First-principles data

With DFT (r2SCAN), we obtain for an O atom (bonded to 1 In and 2 Ga; 3.14 Å from the defect) at an O vacancy (charge 0; the missing O was bonded to 1 In, 1 Ga and 1 Zn; nearest metals Ga at 1.7 Å, In at 1.8 Å, Zn at 1.9 Å, Ga at 3.7 Å and In at 4.0 Å) in amorphous In-Ga-Zn-O (In:Ga:Zn = 1:2:1) (remark: not checked against measurements; a learned potential made the glass; with the core hole its sign may differ) an initial-state O 1s binding-energy shift (relative to its element's mean in the defect-free film) of -0.21 eV and an initial-state O 1s binding-energy shift (relative to the same atom without the defect) of 0.07 eV.